Simulation summary

alpha-Al<sub>2</sub>O<sub>3</sub>, pair made of a missing aluminum atom and chlorine on the oxygen site (v<sub>Al</sub>–Cl<sub>O</sub>), in its lowest form at each charge | DD-r2SCAN (remark: not checked against measurements) | relaxation volume (charge -1, Fermi level at the valence band top): 9.8 Å³ | relaxation volume (charge -1, Fermi level at the conduction band bottom): 1.8 Å³
CN<sub>4</sub>Si<sub>2</sub> (space group Aea2, orthorhombic), nickel on the silicon site (Ni<sub>Si</sub>) | DD-RSH-CAM (remark: less sure for a partly filled d or f shell; this method missed its lab check) | transition level above valence band (-1/-2): 3.06 eV | transition level below conduction band (-1/-2): 4.39 eV
N penetration into NiSi(010) (Ni/Si termination), axes b < a < c, the most weakly bound atom of an adsorbed layer of 10.4 N atoms/nm² (6 per cell), with the others left on the surface, from its most stable site on the surface to that up to 2.15 Å deep | RPBE on rescaled rev-vdW-DF2 geometries (remark: not checked against measurements; a lower route may have been missed; the saddle leads to a state with a displaced host atom) | overall barrier (without zero-point energy): 1.54 eV
rutile GeO2 (P42/mnm) with F on 3.12% of the O sites (2.2×10²¹ cm⁻³), periodic array of neutral dopants, at the undoped r2SCAN lattice, no spin-orbit coupling | LAK on r2SCAN geometries (remark: not checked against measurements) | band velocity relative to the undoped band's (corrected for the array's band folding, at the Fermi surface): 0.99 | spectral weight kept by the unfolded band (at the Fermi surface): 96 % | share of the band on F (at the Fermi surface): 1.3 % | share of the band on the replaced atom before doping (at the Fermi surface): 1.4 %